DFT results

With DFT (PBEsol), we obtain for tetragonal Ba₂TiTaO₆ (space group P4/mmm, #123) an average volume per atom of 13.1 A^3/atom.